Simulation summary

| Formula | Space group | Case | Method | Remark | Result |
|---|---|---|---|---|---|
| CBiO3 | - | neutral V_{C} center in a sheet, 40-atom cell | HISS | - | theoretical E_gap (HOMO-LUMO) 0.086 eV; total magnetic moment per cell 4 μ_B; largest atomic spin magnetic moment 0.806 μ_B |
| SnGeSe4 | P2_1/m, #11 | nanosheet, 2 layers | HSE06+D3 | - | average nearest-neighbor distance ⟨dNN⟩ 2.582 angstrom; thickness t measured between outermost atomic centres 9.488 angstrom; average interlayer distance d 6.292 angstrom |
| CaY2Ru | P4/mmm | - | PET-MAD-S 1.6 (machine-learned potential) | - | E_form -0.2 eV/atom |
| CsCl-type LaTl(110) surface | Pm-3m, #221 | 13.9 Å film | DFT (LDA) | doubtful: it includes the strain energy of another functional's geometry | surface energy σ 0.9 J m-2 |
| Ti2Sn | P6_3/mmc, #194 | Pb_{Ti} center (11-fold site), 1 in 24 | r²SCAN+SOC | - | DOS near EF (about ±0.4 eV) 0.847 states/eV per atom |
| AgAuNi6In2 | Cm | - | TM | doubtful: it includes the strain energy of another functional's geometry | enthalpy of mixing ΔH_mix from the P-1 end members AgNi3In and AuNi3In -2.744 meV per atom |
| Mn3PtNi4 | Cmmm | Ag substituting for Pt, 1 in 4 | DFT-r2SCAN | - | DOS near EF (about ±0.4 eV) 0.625 states/eV per atom; spin polarization near the Fermi level -34.73 %; total magnetic moment per cell 56.63 μ_B; largest atomic spin magnetic moment 3.834 μ_B |
| FeRhAl2 | P4/mmm, #123 | - | MACE-MPA-0 (machine-learned potential) | - | average volume per atom 13 Å^3/atom |